| formula | symmetry | functional | volumetric mass density [g cm⁻³] | E_hull (compound itself excluded from the hull) [meV per atom] | crystal binding energy relative to isolated atoms [eV per atom] | DOS at EF [per eV per atom] |
|---|---|---|---|---|---|---|
| tetragonal AuScO | P4/nmm, No. 129 | r2SCAN | 9.18 | 99 | 5.78 | 0.12 |